First-principles data

When ordered Al1.5Ga0.5Te5 [P1] is calculated with HSE06+D3, the mixing energy relative to Al2Te5 and Ga2Te5 in the C2/m structure is 0.538 meV per atom.
When AlGaTe5 [P1] is calculated with rVV10 (remark: doubtful: it relaxed to a cell whose proportions differ from the given one's by over 8%), the mixing energy relative to Al2Te5 and Ga2Te5 in the C2/m structure is 0.879 meV per atom.
When AlGa3Te10 [P1] is calculated with HSE06+D3, the mixing energy relative to Al2Te5 and Ga2Te5 in the C2/m structure is 0.174 meV per atom.